Simulation summary

## a-SiO$_2$ slab with 4.1 surface OH per nm², reaction O-H* + Mo(cht)(CO)3 → O-Mo(CO)3(cht·H)* (Mo(cht)(CO)3 = tricarbonyl(cycloheptatriene)molybdenum) at a full inhibitor layer of bis(dimethylamino)dimethylsilane (bound by SiMe2(NMe2)2 + H* → SiC4H12N* + C2H7N; 2.1 per nm²), less one molecule per cell,, 1.45 nm² cell
optB88-vdW//r2SCAN+rVV10 results
remark: not checked against measurements; a lower path may exist; one patch of a glass that a learned potential made; the reference layer relaxed to a lower form; the slab has a lower form
transition-state energy (relative to the separated reactants): 0.48 eV
activation barrier (from the adsorbed state): 1.51 eV
shift of the transition-state energy by the inhibitor (inhibited less uninhibited surface, each at its best site): 0.73 eV